DFT results

compound	symmetry	functional	ρλ along the worst axis [×10⁻¹⁶ Ω m²]
IrIn3Sn	No. 12	r²SCAN	22.3
IrGa3	No. 44	r²SCAN	84.7
Sc4Rh2Au	No. 166	r²SCAN	19.8
YPd9Bi2	P4/mmm	r²SCAN	46.0
MgPd7Se2	I4/mmm	r²SCAN	15.1
Ti4NiZn	No. 123	r²SCAN	24.7
SrMgRuGa2	P4/mmm	r²SCAN	35.6
Ta3VMn2	No. 123	r²SCAN	18.3